{"formula": "gaseous Nb(SH)2", "case": "name: bis(sulfanyl)niobium", "xc": "B2GP-PLYP-D3(BJ)//ωB97X-D3(BJ)", "remark": "not checked against measurements; spin-contaminated", "vertical electron affinity [eV]": 1.09}
{"formula": "pseudomorphic Re on V(110)", "case": "3 monolayers", "xc": "r2SCAN+rVV10", "remark": "the slab's magnetism may be an artefact", "work function [eV]": 5.36, "shortest distance from the first layer to substrate V [Å]": 2.59, "Bader charge per atom of the first layer [e]": -0.42, "magnitude of the top layer's Hirshfeld spin moment per atom [μB]": 0.00, "top layer's d-band centre relative to the Fermi level [eV]": -1.04}
{"formula": "diamond cubic silicon", "sg": "Fd3̄m", "case": "S–Te defect pair (SSi–TeSi), charge 0, atom: Si with 1 S at 2.31 Å and 3 Si at 2.33 to 2.34 Å, 2.3 Å from the defect", "xc": "r2SCAN ΔSCF", "remark": "such values missed their lab check; one k-point can split like atoms by about 0.3 eV; the frozen core may make Si's shifts 10 to 20% too large", "initial-state part of the Si 2p shift (relative to the perfect crystal) [eV]": 0.63}
{"formula": "gaseous CoHCl", "case": "name: chlorohydridocobalt", "xc": "ωB97X-D3(BJ)", "Hirshfeld charge on the Co atom [e]": 0.47, "Hirshfeld charge on the H atom [e]": -0.16, "Hirshfeld charge on the Cl atom [e]": -0.31, "Hirshfeld spin population on the Co atom": 2.90, "Hirshfeld spin population on the H atom": 0.02, "Hirshfeld spin population on the Cl atom": 0.08}
{"formula": "adsorbed CHF₃ on clean Pnma NiSi(010), with b the shortest cell edge", "case": "adsorbed without dissociation, 0.89/nm²", "xc": "r2SCAN+rVV10", "remark": "not checked against measurements; the thin slab distorts; the surface is metastable, as it has a lower form", "adsorption energy (negative if bound) [eV]": -0.27}
{"formula": "an isolated pair of neutral Lu and Pt atoms", "case": "lowest electronic state found, relative to the separate atoms", "xc": "scalar-relativistic PBE0", "remark": "not checked against measurements", "interaction energy (1 Å apart) [eV]": 276.0}
{"formula": "Ge-doped polar orthorhombic ZrO₂ (Pca2₁) with Ge on 6.25% of cation sites", "case": "fully relaxed, one Zr₃₀Ge₂O₆₄ special quasirandom structure (SQS), single-domain, x_1 along the long axis and x_3 along P, with P referenced to fluorite", "xc": "HSE06 hybrid DFT", "remark": "not checked against measurements", "elastic constant C11 [GPa]": 267, "elastic constant C22 [GPa]": 382, "elastic constant C33 [GPa]": 388, "elastic constant C23 [GPa]": 133, "elastic constant C13 [GPa]": 76, "elastic constant C12 [GPa]": 106}
{"formula": "Cu2O", "sg": "Pn-3m", "case": "Cr on Cu's site, with the pure elements as reservoirs", "xc": "r2SCAN with HSE06 band edges", "remark": "not checked against measurements", "formation energy with Fermi level in mid gap [eV]": -0.38, "most stable charge with Fermi level in mid gap [e]": 0.00}
{"formula": "reaction SiF* + H* → HF* + Si* on Si-terminated C49-TiSi2(021) (axes a < c < b)", "xc": "optB88-vdW//rev-vdW-DF2", "remark": "not checked against measurements", "reaction energy (each species adsorbed separately) [eV]": 1.67}
{"formula": "MoO(NH₂)Cl₃_ads + H_ads → MoO(NH₂)Cl₂_ads + HCl_ads on Mo₂N(001) (β phase, Mo/N-terminated)", "xc": "rev-vdW-DF2", "remark": "this method missed its lab check; close to its periodic image, so may depend on the cell's size; probably too high; only an estimate, as no saddle converged", "activation barrier from the separately adsorbed reactants [eV]": 1.35}
{"formula": "C", "sg": "Fd-3m", "case": "under a constant hydrostatic pressure of 8 GPa", "xc": "r2SCAN meta-GGA", "lattice constant a [Å]": 3.538, "experiment": "C (diamond, Fd-3m) at ambient pressure: a = 3.57 Å (experimental reference value)"}
{"formula": "cubic titanium carbide", "case": "diffusion of interstitial He, path: the lowest for long-range travel", "xc": "r2SCAN meta-GGA", "remark": "not checked against measurements", "lowest principal value of the saddle's elastic dipole less the ground state's orientation average (positive if it expands the crystal) [eV]": -7.3, "middle principal value of the saddle's elastic dipole less the ground state's orientation average (positive if it expands the crystal) [eV]": 6.6, "highest principal value of the saddle's elastic dipole less the ground state's orientation average (positive if it expands the crystal) [eV]": 6.8}
{"formula": "tetragonal BaTiO₃(001) film (space group P4mm) between two short-circuited SrO-terminated SrRuO₃(001) electrodes", "case": "17 cation-containing layers, TiO₂ facing the electrodes, film at -2% equibiaxial strain, cubic SrRuO₃ perovskite strained into registry with it, atomically abrupt, monodomain", "xc": "r2SCAN+rVV10", "remark": "not checked against measurements; a band edge is near the Fermi level in r2SCAN+rVV10, so carriers may spill into the film", "out-of-plane zero-field polarization of the structure in the film's middle [μC/cm²]": 34.9}
{"formula": "unsupported 6-cation-layer (001) slab cleaved from ferroelectric o-ZrO₂ (Pca21)", "case": "c as the polar axis, biaxial strain of +1.5%, no adsorbates, positive and negative faces defined by the unrelaxed slab's polarization", "xc": "r2SCAN+rVV10", "remark": "not checked against measurements; the film left that phase as it relaxed, and what it became depends on the search", "excess stress per face along the cell's 5.14 Å edge (positive if tensile) [N/m]": -7.08, "excess stress per face perpendicular to the cell's 5.14 Å edge (positive if tensile) [N/m]": -4.54, "magnitude of the shear excess stress per face along the cell's 5.14 Å edge [N/m]": 0.01}
{"formula": "reaction IrCl(CO)3(g) + 1/2 [AlI3]2(g) → Ir(s) + AlClI2(g) + 3 CO(g) + 1/2 I2(g)", "xc": "r2SCAN+rVV10//rev-vdW-DF2", "remark": "this method missed its lab check, putting depositions too far uphill", "electronic reaction energy [eV]": 2.55, "reaction free energy with each gas at 1 bar (200 °C) [eV]": 0.34, "reaction free energy with each gas at 1 bar (300 °C) [eV]": -0.08, "reaction free energy with each gas at 1 bar (400 °C) [eV]": -0.49}
{"formula": "interstitial H near the interfaces of the HfO₂/SiO₂ stack on Si(110)", "case": "2.7 Å into the amorphous SiO2 from interface 3, the second interface of SiO2 with HfO2, bonded to 1 O at charge +1, bonded to 1 Hf at charge -1", "xc": "TASK", "remark": "one site in one model; shallow levels aren't counted; its depth differs with its charge", "stable charge with the Fermi level at the VBM of Si [e]": 1, "stable charge with the Fermi level at the CBM of Si [e]": -1}
{"formula": "a layer of atomic O on the Al-terminated Al3Ti(110) surface", "case": "5.7 O atoms/nm²", "xc": "BEEF-vdW on rescaled rev-vdW-DF2 geometries", "remark": "the same calculation in rev-vdW-DF2 missed its lab check on pure metals; metastable, as a structure with another adatom moved lies lower", "mean adsorption energy per O atom (O taken from gaseous H2O minus H2, negative if exothermic) [eV]": -1.75}
{"formula": "SiMe2(NMe2)2 adsorbed on Si0.5Ge0.5(100)-(2×1), with one H on each dimer atom", "case": "adsorbed without dissociation, 0.82/nm²", "xc": "r2SCAN+rVV10", "remark": "one random arrangement of the alloy", "shortest nonbonded distance from adsorbate N to surface H [Å]": 2.49, "largest change in C-H bond length on adsorption [Å]": -0.012}
{"formula": "amorphous InGaZnO4 of low density (4.75 g/cm³)", "case": "Ga atom (bonded to 4 O at 1.77 to 1.88 Å), defect-free, quenched sample 7", "xc": "r2SCAN meta-GGA", "remark": "such values missed their lab check; a learned potential made the glass", "quadrupole coupling C_Q of ⁷¹Ga [MHz]": -22.4, "field-gradient asymmetry η": 0.87}
{"formula": "La-substituted polar orthorhombic Hf₀.₅Zr₀.₅O₂ with La on 6.25% of cation sites and 1.56% of the O sites vacant to compensate it", "case": "film orientation (001), biaxial strain -3%, one Hf₁₅Zr₁₅La₂O₆₃ SQS, switching path: uniform, via tetragonal", "xc": "r2SCAN+rVV10", "remark": "this method missed its lab check; the tetragonal structure is distorted; real films switch at far lower fields", "intrinsic coercive field from the path's steepest slope (forward) [MV/cm]": 20.7, "intrinsic coercive field from the path's steepest slope (backward) [MV/cm]": 13.9}
{"formula": "an isolated pair of neutral Ne and Tl atoms", "case": "lowest electronic state found", "xc": "scalar-relativistic r2SCAN", "highest occupied orbital energy (1.2 Å apart) [eV]": -3.23, "highest occupied orbital energy (1.3 Å apart) [eV]": -2.96, "highest occupied orbital energy (1.4 Å apart) [eV]": -2.81, "highest occupied orbital energy (1.5 Å apart) [eV]": -2.73, "highest occupied orbital energy (1.6 Å apart) [eV]": -2.69, "highest occupied orbital energy (1.8 Å apart) [eV]": -2.68}
{"formula": "an isolated pair of neutral F and Cd atoms", "case": "lowest electronic state found, classical scattering by the repulsive part of the potential, by centre-of-mass energy", "xc": "scalar-relativistic MP2", "remark": "not checked against measurements", "momentum-transfer cross section (at 100 eV) [Å²]": 3.11, "momentum-transfer cross section (at 300 eV) [Å²]": 1.83, "momentum-transfer cross section (at 1000 eV) [Å²]": 0.918, "momentum-transfer cross section (at 3000 eV) [Å²]": 0.426}
{"formula": "gaseous NiCl2(NCMe)", "case": "name: (acetonitrile)dichloronickel", "xc": "ωB97M-V//ωB97X-D3(BJ)", "remark": "the singlet is spin-contaminated, so the true gap is probably about twice this", "electronic energy of the singlet relative to the triplet [eV]": 0.56}
{"formula": "β-Ga₂O₃(010) prehydroxylated to 5.8 terminal and 5.8 bridging OH per nm² and then covered with 4.4 adsorbed HCl per nm²", "case": "removal of one surface atom as GaCl3(g), 1.37 nm² surface cell", "xc": "rev-vdW-DF2//r2SCAN+rVV10", "remark": "not checked against measurements; an upper bound", "removal energy (at the easiest site found, with any ligands taken from the surface) [eV]": 2.81}